DFT results

Crystal, Space group, Case, Theory, Remark, Fermi contact hyperfine constant of ⁷⁵As [MHz], ⁷⁵As anisotropic hyperfine constant b (A∥ = a + 2b) [MHz]
zinc-blende GaAs, F-43m, "B on Ga's site next to a vacancy of Ga, charge 0, spin 3/2, about Cs symmetry, nucleus: As with 3 Ga at 2.46 Å, 3.89 Å from the atom with the most spin, mean of 2 alike", r2SCAN on HSE06 geometries, the ground state is unsure; the isotropic part lacks core polarization; in a test radical the isotropic part was over 25% off the all-electron value, 145, 32.9